DFT results

O-site vacancy in 5:1 Ga:Zn amorphous oxide (cation atomic ratio), 174-atom sample no. 6; HSE06 (relaxed in HSE06) (remark: a learned potential made the glass; not checked against measurements); minimax barrier for long-range diffusion starting at the lowest-energy site, charge state +2: 1.92 eV
H_i in a-Ga-Zn-O (Ga:Zn = 1:1), mean over samples; hybrid DFT (HSE06) (remark: a learned potential made the glass; the activation energy is too high, to judge by measurements); minimax barrier for long-range diffusion starting at the lowest-energy site, charge state +1: 1.30 eV
an O vacancy in amorphous In-Ga oxide (In:Ga = 3:1), 180-atom sample no. 6; DD-PBE0 (remark: a learned potential made the glass; not checked against measurements; corrected for the glass's own relaxation); minimax barrier for long-range diffusion starting at the lowest-energy site, charge state +2: 1.30 eV
H interstitial in amorphous In-Ga-Zn-O (In:Ga:Zn = 2:2:1), 168-atom sample no. 2; HSE06 (relaxed in HSE06) (remark: a learned potential made the glass; the activation energy is too high, to judge by measurements); minimax barrier for long-range diffusion starting at the lowest-energy site, charge state +1: 1.61 eV
interstitial H in amorphous In-Ga-Zn oxide (In:Ga:Zn = 3:1:2), 168-atom sample no. 6; hybrid DFT (HSE06) (remark: a learned potential made the glass; the activation energy is too high, to judge by measurements; the highest saddle's energy is only estimated; corrected for the glass's own relaxation); minimax barrier for long-range diffusion starting at the lowest-energy site, charge state +1: 1.11 eV
O vacancy in a-InGaZnO4, mean over samples; DD-PBE0 (remark: a learned potential made the glass; not checked against measurements); minimax barrier for long-range diffusion starting at the lowest-energy site, charge state +2: 1.45 eV
V_O in a-In-Ga-Zn-O (In:Ga:Zn = 4:2:3), mean over samples; DFT (r2SCAN) (remark: a learned potential made the glass; not checked against measurements); minimax barrier for long-range diffusion starting at the lowest-energy site, charge state +2: 1.36 eV
V_O in a-In-Ga-Zn-O (In:Ga:Zn = 1:1:2), 162-atom sample no. 8; HISS (remark: a learned potential made the glass; not checked against measurements; corrected for the glass's own relaxation); minimax barrier for long-range diffusion starting at the lowest-energy site, charge state +2: 1.89 eV